compound & system & functional & remark & shortest bond from adsorbate C to surface Hf [Å] & shortest bond from adsorbate Al to surface O [Å] & largest adsorption-induced change in Al-C bond length [Å] \\
\hline
AlMe3 adsorbed on amorphous HfO2 with 6.7 OH per nm² & not dissociated, surface concentration 0.84E14 cm-2 & r2SCAN+rVV10 & one small patch, and a learned potential made the glass; a bond of the surface opens & 2.71 & 1.81 & 0.113 \\